Simulation summary

Within ωB97M(2)//PBE0-D3(BJ), the gas-phase reaction AsMe2Et → AsMe2 + Et is found to have an enthalpy of bond dissociation at 298 K of 268.8 kJ/mol.